FrGaO2 (I-42d) (-1.2% biaxial strain in the (001) plane) was studied in DFT-r2SCAN, where its ε(0) equals 13.7.

In2Ni3W (P4/mmm) was studied in SevenNet-0 (machine-learned potential) (remark: doubtful: it relaxed to a cell whose proportions differ from the given one's by over 8%), where its lowest Γ-point phonon frequency excluding acoustic modes (imaginary reported as negative) equals 63.48 cm⁻¹.

Within DFT-PBEsol, Ag8Sc2TiZr (I4/mmm) is found to have an electronic DOS in a window of about ±0.4 eV centered on the Fermi energy of 0.469 states/eV per atom, a spin polarization near the Fermi level of 10.86 % and a maximum spin magnetic moment on a single atom of 0.675 Bohr magnetons.

Within HISS, AgO3Se (P21/m) is found to have a calculated direct gap Eg,dir of 2.736 eV.